{"formula": "a-HfO2 slab with 6.7 surface OH per nm²", "case": "reaction O-H* + Hf(NMe2)4 → O-Hf(NMe2)3* + HNMe2 (Hf(NMe2)4 = tetrakis(dimethylamido)hafnium) at a full inhibitor layer of benzoic acid (bound by PhCOOH + OH* → C7H5O2* + H2O; 5.0 per nm²), less one molecule per cell,, 1.19 nm² surface unit cell", "xc": "rev-vdW-DF2//r²SCAN+rVV10", "remark": "not checked against measurements; a surface atom is drawn up, over an unknown barrier; includes a rearrangement of the surface; one patch of a glass that a learned potential made; other bonds change too; the inhibitors move aside, over an unknown barrier", "reaction energy between isolated reactants and isolated products [eV]": 0.75}
{"formula": "clean TiN (100) facet", "case": "reaction [C3H7O]* + MoO2Cl2 → Cl* + [C3H7O]MoO2Cl at a full inhibitor layer of isopropanol (bound by iPrOH → C3H7O* + ½ H2; 5.0 per nm²), less one molecule per cell,, 1.78 nm² surface unit cell", "xc": "rev-vdW-DF2//r²SCAN+rVV10", "remark": "not checked against measurements; in the adsorbed product the ligand only bridges to the surface", "final-state energy with products adsorbed, relative to reactants at infinite separation [eV]": -0.75}
{"formula": "SiOCH, modeled as methylated amorphous SiO2 with 2.8 Si-CH3 and 1.4 OH per nm²", "case": "reaction [C7H18NO2Si]* + Ru(tmm)(CO)3 → [C7H18NO2Si]Ru(tmm)(CO)2* + CO (Ru(tmm)(CO)3 = tricarbonyl(trimethylenemethane)ruthenium) at a full inhibitor layer of (3-aminopropyl)triethoxysilane (bound by APTES + H* → SiC7H18NO2* + C2H6O; 0.7 per nm²), 1.45 nm² surface unit cell", "xc": "rev-vdW-DF2//r²SCAN+rVV10", "remark": "not checked against measurements; one patch of a glass that a learned potential made; the slab may have a lower form", "final-state energy with products adsorbed, relative to reactants at infinite separation [eV]": 0.31, "reaction energy between isolated reactants and isolated products [eV]": 0.48}
{"formula": "bare W(110)", "case": "reaction C8H17S* → C8H17* + S* at a full inhibitor layer of 1-octanethiol (bound by OctSH → C8H17S* + ½ H2; 6.1 per nm²), 1.48 nm² cell", "xc": "rev-vdW-DF2//r²SCAN+rVV10", "remark": "r2SCAN+rVV10 missed its lab check on layers' densities and losses; the products may lie far above their lowest places", "energy of reaction to the adsorbed products [eV]": 0.25}